| formula | symmetry | method | remark | result |
|---|---|---|---|---|
| FrAmS2 | R-3m | r2SCAN+rVV10 | - | field gradient Vzz (Fr) -40.8 ×10²¹ V/m²; field gradient's asymmetry (Fr) 0.00; field gradient Vzz (S) 1.05 ×10²¹ V/m²; field gradient's asymmetry (S) 0.00; quadrupole coupling size (S) 1.76 MHz; highest NQR line (S) 0.882 MHz |
| Ac2AgAu3 | Pmm2 | r²SCAN | - | width of hyperbolic range 0.00 eV; mean interband ε2 from 800 to 2500 nm 37 |
| CeCuNTe | P4/nmm, no. 129 | r²SCAN | - | mean Bader basin volume (Ce) 18.3 Å³; mean Bader basin volume (Cu) 14.4 Å³; mean Bader basin volume (N) 13.2 Å³; mean Bader basin volume (Te) 31.5 Å³ |
| SnFeSr2O6 | No. 123 | r2SCAN+U | - | formation energy -2.3 eV per atom |
| CrPt$_2$Cu | I4/mmm, no. 139 | r²SCAN | - | mean Bader charge (Cr) 1.14 e; mean Bader charge (Pt) -0.70 e; mean Bader charge (Cu) 0.26 e |
| CaBi2InO6 | R3 | r²SCAN | - | mean Bader basin volume (Ca) 11.9 Å³; mean Bader basin volume (Bi) 17.8 Å³; mean Bader basin volume (In) 12.3 Å³; mean Bader basin volume (O) 14.7 Å³ |
| Y$_2$As | Cmcm, no. 63 | r2SCAN+rVV10 | - | mean interband ε2 from 800 to 2500 nm 24 |
| Y2Al3Ge2 | C2/m | r²SCAN | - | nearest neighbours (Ge–Ge) 2.53 Å; nearest neighbours (Al–Ge) 2.65 Å; nearest neighbours (Y–Ge) 2.88 Å |
| BaCdSb$_2$ | I4/mmm, no. 139 | r2SCAN+rVV10 | - | theoretical band gap 0.0 eV |
| In$_6$Sn | R-3, no. 148 | r²SCAN | - | states at the Fermi level per eV per atom of its element (In 5s) 0.11; states at the Fermi level per eV per atom of its element (In 5p) 0.30; states at the Fermi level per eV per atom of its element (Sn 5s) 0.073; states at the Fermi level per eV per atom of its element (Sn 5p) 0.42 |
| Sr$_2$Ag$_3$AuIn$_4$ | P-4m2, no. 115 | r²SCAN | - | nearest neighbours (Ag–In) 2.73 Å; nearest neighbours (Au–In) 2.75 Å; nearest neighbours (Sr–In) 3.58 Å |
| strontium orthoborate (Sr$_3$(BO$_3$)$_2$) | R-3c, no. 167 | r²SCAN | - | mean Bader charge (Sr) 1.63 e; mean Bader charge (B) 2.39 e; mean Bader charge (O) -1.61 e |
| Al$_2$TeSCl$_2$ | Cm, no. 8 | r2SCAN+rVV10 | - | electron density of states mass 0.96 m_e; effective density of conduction states at 300 K 2.4e+19 per cm³; distance to the next conduction band 1.06 eV; hole mass 0.53 m_e; hole density of states mass 2.6 m_e; effective density of valence states at 300 K 1e+20 per cm³ |
| Sc$_3$PdS | Cmcm, no. 63 | r²SCAN | - | colour CIELAB (L*) 70; colour CIELAB (a*) 7; colour CIELAB (b*) 13; colour CIELAB (C*) 15 |
| YSc2S4 | Cmcm | r²SCAN | - | wavelength (dip in reflectance) 660 nm; reflectance (dip in reflectance) 10 % |
| TaNb$_8$ | I4/mmm, no. 139 | r²SCAN | - | unscreened plasma energy of free electrons 7.99 eV; least unscreened plasma energy over polarisations 7.72 eV; lowest plasmon 10.43 eV; plasmonic quality −ε1/ε2 at 633 nm 0.11; sunlight absorbed by an opaque piece 31 %; daylight through a 10 nm film 24 % |
| CaRh2Al2 | P4/mbm | r²SCAN | - | volume 16 Å³ per atom |
| Cs2KLuAs2 | Ibam | r2SCAN+rVV10 | - | formation energy -0.9 eV per atom |
| Mg2TiNbN4 | P2/m | r²SCAN | metallic, and in good metals electrons carry most of the heat | bulk over shear modulus 1.36; longitudinal sound speed 9.33 km/s; transverse sound speed 5.69 km/s; mean sound speed 6.28 km/s; Debye temperature 864 K; minimum lattice thermal conductivity 2.5 W/(m K) |
| Sc$_6$Ir$_5$Ga | Immm, no. 71 | r²SCAN | - | absorption of a small sphere in water (400 to 700 nm) 22 μm²/μm³; absorption of a small sphere in water (700 to 1350 nm) 3.8 μm²/μm³ |
| FrTa(AsO$_4$)$_2$ | C2/m, no. 12 | r²SCAN | - | nearest neighbours (As–O) 1.63 Å; nearest neighbours (Ta–O) 1.95 Å; nearest neighbours (Fr–O) 3.20 Å |
| Cs$_2$KCa$_2$Br$_7$ | I4/mmm, no. 139 | r2SCAN+rVV10 | - | volume 38 Å³ per atom |
| La4Pt2I3 | P-3m1 | r2SCAN+rVV10 | - | states at the Fermi level 0.73 per eV per atom |
| Sr2Pt4InGe3 | P-4m2 | r²SCAN | - | field gradient Vzz (Sr) 2.23 ×10²¹ V/m²; field gradient's asymmetry (Sr) 0.30; quadrupole coupling size (Sr) 16.5 MHz; highest NQR line (Sr) 2.72 MHz; field gradient Vzz (In) -5.84 ×10²¹ V/m²; field gradient's asymmetry (In) 0.00 |